Formula	Space group	Case	Functional	Remark	Result
Rh2Cu	I4/mmm	on the lattice of Au2Cu	HSE06	-	density of states within about 0.2 eV of the Fermi level 0.776 states/eV per atom; mean Fermi velocity 4.405 10⁵ m/s
scandium rhodium phosphide (Sc6RhP2)	P-62m	-	PBEsol+SOC	-	density of states within about 0.2 eV of the Fermi level 1.364 states/eV per atom
YZrIn	I4mm	-	HSE06	-	density of states within about 0.2 eV of the Fermi level 0.557 states/eV per atom; mean Fermi velocity 4.865 10⁵ m/s
InB4As2P3	R3m	-	HSE06	-	density of states within about 0.2 eV of the Fermi level 0.120 states/eV per atom
hafnium selenide (HfSe)	P6_3/mmc	-	OFR2	doubtful	density of states within about 0.2 eV of the Fermi level 0.328 states/eV per atom; mean Fermi velocity 4.381 10⁵ m/s
hafnium niobium vanadium nitride (Hf2Nb2VN5)	P3m1	-	r2SCAN	-	density of states within about 0.2 eV of the Fermi level 0.349 states/eV per atom
nickel tin nitride (Ni3SnN)	Pm-3m	-	PBEsol	-	density of states within about 0.2 eV of the Fermi level 0.724 states/eV per atom
intermetallic NbNiAl2	Pmmn	fixed NbNiCu2 cell	HSEsol	-	density of states within about 0.2 eV of the Fermi level 0.434 states/eV per atom